{"compound": "InAlP2 (P-4m2) with Zn on 6.25% of the In sites (6.8×10²⁰ cm⁻³)", "system": "ordered alloy, periodic array of neutral dopants, at the undoped r2SCAN lattice, no spin-orbit coupling", "method": "HSE06 on r2SCAN geometries", "remark": "not checked against measurements", "valence-band shift ΔE_v relative to the undoped crystal, aligned at the host cores [eV]": 0.106, "spectral weight P_Km(k) of the valence band edge state [%]": 98, "zinc character of the valence band edge [%]": 1.8, "CBM energy of the doped crystal relative to the pristine CBM, after alignment at the host cores [eV]": 0.067, "CBM spectral weight [%]": 100, "atom-projected weight of Zn at the conduction band edge E_C [%]": 1.1}
{"compound": "Nb_Hf-doped HfS2 (P-3m1) at 4.17% site fraction, 6.2×10²⁰ Nb/cm³", "system": "bulk layered crystal, periodic array of neutral dopants, at the undoped r2SCAN+rVV10 lattice, site symmetry 2/m, no spin-orbit coupling", "method": "TASK on r2SCAN+rVV10 geometries", "remark": "not checked against measurements; another form is close in energy, and other methods may prefer it", "valence-band shift ΔE_v relative to the undoped crystal, aligned at the host cores [eV]": -0.004, "spectral weight P_Km(k) of the valence band edge state [%]": 100, "niobium character of the valence band edge [%]": 0.0, "valence-band-edge spin splitting ΔE_v (minority − majority) [eV]": 0.000}
{"compound": "GaAlAs2 (P-4m2) with Mg on 12.5% of the Ga sites (1.4×10²¹ cm⁻³)", "system": "ordered alloy, periodic array of neutral dopants, at the undoped r2SCAN lattice, no spin-orbit coupling", "method": "LAK on r2SCAN geometries", "remark": "not checked against measurements", "valence-band shift ΔE_v relative to the undoped crystal, aligned at the host cores [eV]": 0.091, "spectral weight P_Km(k) of the valence band edge state [%]": 96, "magnesium character of the valence band edge [%]": 0.9, "CBM energy of the doped crystal relative to the pristine CBM, after alignment at the host cores [eV]": 0.213, "CBM spectral weight [%]": 85, "atom-projected weight of Mg at the conduction band edge E_C [%]": 0.6}
{"compound": "F-43m 3C-SiC with 1.56% O occupancy of the Si site (7.6×10²⁰ cm⁻³)", "system": "periodically arranged neutral dopants, cell fixed to the undoped r2SCAN one, site point group mm2, spin-orbit interaction omitted", "method": "r2SCAN", "remark": "not checked against measurements", "valence-band shift ΔE_v relative to the undoped crystal, aligned at the host cores [eV]": 0.014, "spectral weight P_Km(k) of the valence band edge state [%]": 89, "oxygen character of the valence band edge [%]": 3.3, "valence-band-edge spin splitting ΔE_v (minority − majority) [eV]": 0.023, "CBM energy of the doped crystal relative to the pristine CBM, after alignment at the host cores [eV]": 0.093, "CBM spectral weight [%]": 95}
{"compound": "F-43m phase of BP with Te-for-P substitution at 3.12% of the P positions (doping level 1.3×10²¹ cm⁻³)", "system": "neutral dopants in a periodic supercell, undoped r2SCAN lattice parameters, without SOC", "method": "TASK on r2SCAN geometries", "remark": "not checked against measurements", "valence-band shift ΔE_v relative to the undoped crystal, aligned at the host cores [eV]": -0.046, "spectral weight P_Km(k) of the valence band edge state [%]": 99, "tellurium character of the valence band edge [%]": 2.4, "CBM energy of the doped crystal relative to the pristine CBM, after alignment at the host cores [eV]": -0.103, "CBM spectral weight [%]": 99, "atom-projected weight of Te at the conduction band edge E_C [%]": 4.8}
{"compound": "AlSb (F-43m) with Ge on 3.12% of the Al sites (5.4×10²⁰ cm⁻³)", "system": "periodic array of neutral dopants, at the undoped r2SCAN+rVV10 lattice, no spin-orbit coupling", "method": "r2SCAN", "remark": "not checked against measurements", "valence-band shift ΔE_v relative to the undoped crystal, aligned at the host cores [eV]": -0.017, "spectral weight P_Km(k) of the valence band edge state [%]": 100, "germanium character of the valence band edge [%]": 0.6, "valence-band-edge spin splitting ΔE_v (minority − majority) [eV]": 0.003, "CBM energy of the doped crystal relative to the pristine CBM, after alignment at the host cores [eV]": 0.010, "CBM spectral weight [%]": 88}
{"compound": "F-43m phase of AlP with C-for-P substitution at 6.25% of the P positions (doping level 1.5×10²¹ cm⁻³)", "system": "neutral dopants in a periodic supercell, undoped r2SCAN lattice parameters, without SOC", "method": "LAK on r2SCAN geometries", "remark": "not checked against measurements", "valence-band shift ΔE_v relative to the undoped crystal, aligned at the host cores [eV]": 0.147, "spectral weight P_Km(k) of the valence band edge state [%]": 98, "carbon character of the valence band edge [%]": 4.3, "CBM energy of the doped crystal relative to the pristine CBM, after alignment at the host cores [eV]": 0.122, "CBM spectral weight [%]": 98, "atom-projected weight of C at the conduction band edge E_C [%]": 1.8}